KHClI in No. 6, under 4 GPa pressure; DFT-LDA; average volume per atom: 23.1 Å³ per atom
In2Ga2N3As in No. 25, +1.2% biaxial strain parallel to (010); GFN1-xTB (tight binding) (remark: without LO-TO splitting); highest-frequency Γ mode without LO–TO splitting: 431 1/cm
Pb2Cd2SeTe3 in No. 6; r2SCAN meta-GGA; Pb–neighbour distance averaged over the 3 closest atoms: 3.059 Å
Y2CoSn3 in Cm; N12; average volume per atom: 22.2 Å³ per atom
Sc2AsPSe6Te2 in No. 1; PET-OMat-S (machine-learned potential) (remark: without LO-TO splitting); highest-frequency Γ mode without LO–TO splitting: 393 1/cm
Hf-Sc-Ta-Ga compound HfScTa2Ga2 in No. 74; HSE06 hybrid DFT; E_form: -0.42 eV per atom
V2Al in Cmcm, +3% biaxial strain in the (010) plane; vdW-DF-cx; density of states N(E) averaged over approximately EF ± 0.2 eV: 1.025 states/eV per atom
SnBeSeTe in No. 186; r²SCAN+rVV10; computed minimum direct band gap: 2.055 eV